Calculated properties

[r2SCAN+rVV10] a free-standing (110) film of 4 cation layers cut from non-polar orthorhombic (Pbcn) Hf0.5Zr0.5O2, indexed on a 5.0 × 5.7 × 5.2 Å cell, Hf and Zr in alternate planes, with 3 H2O taken up on each face per 39 Å² cell (remark: not checked against measurements; it may have no barrier to the lower form; only metastable): tensile (+) or compressive (−) surface stress along the cell's 5.21 Å axis = 0.69 N/m, surface stress perpendicular to the 5.21 Å cell edge (tensile positive) = 1.06 N/m, shear surface stress abs(f_12) (axis 1 along the 5.21 Å lattice vector) = 0.12 N/m